Calculated properties

According to PET-OMAD-S (machine-learned potential), Zn$_{2}$Y$_{2}$Ca in #127 has a bulk modulus K of 46 GPa.
According to r2SCAN, the (101) PbBaCl$_{4}$ surface in #123 (4.1 Å thick) has a valence band maximum below the vacuum level of 7.17 eV.
According to r2SCAN+SOC, the (100) surface of BaInP in Pnma (15.2 Å film) has an average DOS within approximately ±0.2 eV of the Fermi level of 0.390 states/eV per atom.
According to r2SCAN, a sheet of ZrSnTeS3 has a mean nearest-neighbor separation of 2.590 Å, a vertical height h between the lowest and highest atoms of 3.383 Å, an a-axis lattice constant of 3.694 Å, a unit cell dimension b of 6.676 Å, a mean bond length at the Te site for 3-fold coordination of 2.960 Å and a mean bond length at the S site for 3-fold coordination of 2.590 Å.
According to PET-OMat-S (machine-learned potential), neutral Sb on the Br site in Ca$_{3}$SbBr$_{3}$ in #221 (28-atom cell, chemical potentials of the pure elements) has an E$_{f}$ of 3.98 eV.
According to PBEsol, the (010) Co$_{3}$Mo$_{2}$Si$_{4}$ surface in #44 (17.3 Å thick) has an average DOS within approximately ±0.2 eV of the Fermi level of 0.453 states/eV per atom.
According to r2SCAN, a Zn atom occupying an Al lattice site (site 3 of 3) in Al$_{3}$Cu$_{4}$ in #160 (8.33% Zn-doped) has an average DOS within approximately ±0.4 eV of the Fermi level of 0.276 states/eV per atom.
According to r2SCAN, Al$_{8}$Ru$_{3}$CoTa$_{2}$Ti$_{2}$ in #42 has an E$_{form}$ of -0.35 eV atom⁻¹.
According to r2SCAN, a Hf atom occupying a La lattice site in PtLaAs in #187 (1 out of 12) has an a-axis lattice constant of 4.347 Å, a c-axis length of 4.055 Å, a mean distance between the dopant and its 12 nearest neighbours of 3.061 Å and a lattice volume change on a per-atom basis of -1.926 %.
At the AM05 level, the (001) ordered PbS$_{0.8}$Se$_{0.2}$ surface in #87 (11.9 Å thick) shows a computed minimum direct energy gap of 1.396 eV.
At the LDA level, the (0001) surface of Ba3IrC3N3 in P63/m (5.7 Å film) (remark: doubtful: it includes the strain energy of another functional's geometry) shows a surface energy σ of 0.70 J m-2.
According to WC, InGaTe3 in C2 has a computed minimum direct energy gap of 0.255 eV.
According to r2SCAN, ZnRhTi in #164 has an a-axis lattice constant of 4.360 Å, a c-axis length of 5.253 Å, a density of 8.299 g/cm³, a mean nearest-neighbor separation of 2.589 Å and a shortest nearest-neighbor distance of 2.570 Å.
At the PBEsol level, a neutral La vacancy (site 1 of 2) in Pt$_{4}$La$_{3}$Ge$_{2}$ in #12 (27-atom cell, chemical potentials of the pure elements) (remark: doubtful: the cell's symmetry or starting geometry may have kept it from a lower structure) shows an E$_{f}$ of 4.84 eV.
At the r2SCAN level, a neutral H interstitial in Ga6NP2As3 in C2 (36-atom cell) shows a largest host-atom relaxation distance of 0.835 Å.
At the PBEsol level, CsRbPbCd2Se4 in Cm shows an electron effective mass of 0.45 m_e.